Q: What does hybrid DFT (HSE06) give for a (100)-oriented tetragonal AgCd2AlSe4 surface (I-42m, no. 121) (6.0 Å film)?
A: The surface energy per unit area is 0.51 J/m².

Task: estimate the DFT (LDA) result for matlockite-type GdOCl.
Answer: net magnetization 2.33 μB/atom

Q: What does hybrid DFT (HSE06) give for Ga13Si2Al5B5As25 (P1) (far pair)?
A: The calculated widest DOS gap near the Fermi level E_F is 1.285 eV and the calculated energy gap between occupied and unoccupied states is 0.000 eV.

Task: estimate the MEAM (force field) result for tetragonal PtNi8 (I4/mmm, no. 139).
Answer: lowest q = 0 optical phonon frequency ν_opt (minus sign if imaginary) 137.0 1/cm

Task: estimate the hybrid DFT (HSE06) result for a (101)-oriented tetragonal Y5Ru4Ni surface (P4/mmm, no. 123) (6.6 Å film).
Answer: calculated electronic band gap 0.00 eV

Q: What does DFT (r2SCAN) give for La3Cu4Al4 (I-42m)?
A: The a is 7.697 Å and the c-axis length is 7.694 Å.

Task: estimate the r2SCAN+SOC result for a neutral Se antisite on the Hg site (Se_Hg) (next to 4 S) in monoclinic Hg2Zn2S3Se (Cm, no. 8) (32-atom cell).
Answer: calculated widest DOS gap near the Fermi level E_F 0.554 eV and calculated energy gap between occupied and unoccupied states 0.554 eV

Q: What does DFT-PBEsol give for the neutral Ge vacancy (V_Ge) in hexagonal SnCo3Ge2 (P6/mmm, no. 191) (36-atom cell)?
A: The mean density of states in a window of roughly ±0.4 eV centred on E_F is 0.811 states/eV per atom.